model 4 of SiO2 on polar 4H-SiC surfaces, C atom (bonded to 1 C at 1.53 Å and 3 Si at 1.90 to 1.93 Å; 1.2 Å from the defect's centre; 1.3 Å into the 4H-SiC from the interface at the Si face (0001) of 4H-SiC) at a regular C-C bond with added H (charge 0; spin moment 1 μB; 1.0 Å into the 4H-SiC from the interface at the Si face (0001) of 4H-SiC) in a stack / HSE06 (remark: one small model of the interface; the passivant doesn't stay bonded at the defect; the named bond stays whole, and another breaks) / ground-state intrinsic atomic orbital (IAO) charge on the carbon atom: -0.79 e